DFT results

Calculations on trigonal EuCdZnP2 (#156) (+3% (11-20) biaxial strain) with DFT (r2SCAN) yield a calculated band gap of 0.00 eV. Calculations on GeBi2Sb2S7 (P3m1) with DFT (LDA) yield a hole conductivity effective mass (directional harmonic mean) of 0.400 mₑ. Calculations on monoclinic MgZn2O3 (#8) (+1.6% (001) biaxial strain) with DFT (LDA) (remark: doubtful) yield an energy relative to the unstrained structure of 3.634 meV atom⁻¹. With DFT (r2SCAN), we obtain for orthorhombic TaCrN2 (#44) a calculated band gap of 0.00 eV.